Simulation summary

amorphous Al2O3 with 7.2 OH per 100 Å² of surface, reaction O-H* + AlMe2(OiPr) → O-AlMe(OiPr)* + CH4 (AlMe2(OiPr) = isopropoxodimethylaluminium) at a full inhibitor layer of bis(dimethylamino)dimethylsilane (bound by SiMe2(NMe2)2 + H* → SiC4H12N* + C2H7N; 1.8 per nm²), less one molecule per cell,, supercell area 1.11 nm², p_gas = 10 Pa by transition-state theory on r2SCAN+rVV10 (remark: not checked against measurements; one patch of a glass that a learned potential made; the slab has a lower form; with estimated vibrations) => log10 of the net rate per site in s⁻¹, ignoring competing reactions (150 °C) 4.4, log10 of the net rate per site in s⁻¹, ignoring competing reactions (250 °C) 4.3, log10 of the net rate per site in s⁻¹, ignoring competing reactions (350 °C) 4.3
free-standing Hf0.5Zr0.5O2 slab (parent phase: tetragonal P42/nmc, orientation: (112), cation layers: 6), indices based on a 3.6 × 3.6 × 5.2 Å unit cell, layered Hf/Zr ordering, bare surfaces by r2SCAN+rVV10 (remark: not checked against measurements; the film left that phase as it relaxed, and what it became depends on the search) => spacing between cation layers 1 and 2 (counted from the surface, mean of both faces) 1.285 Å, spacing between cation layers 2 and 3 (counted from the surface, mean of both faces) 2.255 Å, spacing between cation layers 3 and 4 (counted from the surface, mean of both faces) 1.429 Å